DFT results

Li3Pu2HfSe6 in C2/m | DFT-r2SCAN | magnetic moment per atom 0.9 Bohr magnetons per atom
trigonal Cr2RbCs3Br9 in P-3m1, trigonal | r2SCAN+U+rVV10 | magnetic moment per atom 0.5 Bohr magnetons per atom
Fr2KCeF6 in Fm-3m | r2SCAN+U | magnetic moment per atom 0.1 Bohr magnetons per atom
cubic Sc2Fe2O7 in Fd-3m, cubic | r2SCAN+U | magnetic moment per atom 0.7 Bohr magnetons per atom